Simulation summary

Q: What does WC give for cubic Ag6IrSc [Fm-3m] (at the lattice parameters of ScIrRh6)?
A: The computed band gap is 0.0 eV.